| compound | space group | theory | remark | result |
|---|---|---|---|---|
| BiCaBaF | P4/nmm, #129 | GGA-PBEsol | doubtful | reciprocal of the direction-averaged inverse hole effective mass 0.676 mₑ |
| Zn3CdBe2Te6 | P3m1, #156 | r²SCAN+D4 | - | reciprocal of the direction-averaged inverse hole effective mass 0.382 mₑ |
| BeRb2O2 | I4/mmm, #139 | GGA-PBEsol | - | reciprocal of the direction-averaged inverse hole effective mass 2.109 mₑ; isotropic shear modulus μ (Hill approximation) 10.86 GPa; Hill-averaged Young's modulus 29.17 GPa; elastic constant C11 44.35 GPa; elastic constant C12 19.96 GPa |
| PbZrSr2O6 | Pm, #6 | GGA-PBEsol | - | reciprocal of the direction-averaged inverse hole effective mass 2.432 mₑ; isotropic shear modulus μ (Hill approximation) 24.40 GPa; Hill-averaged Young's modulus 65.23 GPa; isotropic Poisson ratio (VRH) 0.336; speed of sound (longitudinal, polycrystalline) 4.438 km s⁻¹ |
| Ga2SiTe | I-42d, #122 | LDA | - | reciprocal of the direction-averaged inverse hole effective mass 0.118 mₑ |
| Sn2Pb2CaSr3O12 | P1, #1 | HSE | doubtful | reciprocal of the direction-averaged inverse hole effective mass 0.960 mₑ |
| Al5P2Sb3 | I-4m2, #119 | optB86b-vdW | - | reciprocal of the direction-averaged inverse hole effective mass 0.230 mₑ |
| Cd2Cu2KCsS4 | Cmm2, #35 | GGA-PBEsol | doubtful | reciprocal of the direction-averaged inverse hole effective mass 1.285 mₑ |
| GaZnMgAgS4 | I-4, #82 | r²SCAN+D4 | - | reciprocal of the direction-averaged inverse hole effective mass 0.733 mₑ; ω_max(Γ) of the simulation cell 362.5 1/cm; excess enthalpy over a mechanical mixture of I-42m AgZn2GaS4 and I-42m AgMg2GaS4 0.447 meV atom⁻¹ |
| Rb3CsTe2 | P-4m2, #115 | r²SCAN | - | reciprocal of the direction-averaged inverse hole effective mass 2.204 mₑ |
| CaIn2Se4 | I422 | GGA-PBEsol | - | reciprocal of the direction-averaged inverse hole effective mass 0.556 mₑ; isotropic shear modulus μ (Hill approximation) 15.70 GPa; Hill-averaged Young's modulus 40.89 GPa; elastic constant C11 43.53 GPa; elastic constant C12 31.22 GPa |
| RbY2TlS4 | P-6m2 | r²SCAN | - | reciprocal of the direction-averaged inverse hole effective mass 1.020 mₑ |
| WSc2Ba3O9 | P-3m1, #164 | LDA | - | reciprocal of the direction-averaged inverse hole effective mass 1.181 mₑ |
| ZrBaS3 | R-3c, #167 | MS1 | doubtful | reciprocal of the direction-averaged inverse hole effective mass 0.396 mₑ |
| SnCdPb2Se4 | R3m, #160 | BLYP | - | reciprocal of the direction-averaged inverse hole effective mass 0.567 mₑ |
| YAuSe2 | R-3m | EV93 | - | reciprocal of the direction-averaged inverse hole effective mass 0.458 mₑ |